Calculated properties

crystal & symmetry & theory & remark & σ_abs at the first N K-edge XAS peak (BSE) [Mb] \\
\hline
MoNOF7 & No. 160 & the Bethe-Salpeter equation for an X-ray absorption spectrum (on r2SCAN's bands) & - & 17.68 \\
ZnMoN2 & No. 186 & the Bethe-Salpeter equation for an X-ray absorption spectrum (on r2SCAN's bands) & at one of N's 2 sites & 3.23 \\
GeN2S2O8F6 & P21/c & the Bethe-Salpeter equation for an X-ray absorption spectrum (on r2SCAN's bands) & - & 15.48 \\
SiN2S2O8F6 & No. 12 & the Bethe-Salpeter equation for an X-ray absorption spectrum (on r2SCAN's bands) & - & 15.52 \\
GaO(NO3) & No. 29 & the Bethe-Salpeter equation for an X-ray absorption spectrum (on r2SCAN's bands) & - & 7.16 \\
nitrogen oxide trifluoride & No. 62 & the Bethe-Salpeter equation for an X-ray absorption spectrum (on r2SCAN's bands) & - & 18.87 \\